{"formula": "Rb₇TlGe₇SiTe₁₂", "sg": "P1, #1", "xc": "HSE", "theoretical E_g [eV]": 1.72}